Simulation summary

Formula; Space group; Theory; Calculated least direct gap [eV]
CrLiRb2O4; Fddd; HSE06; 2.54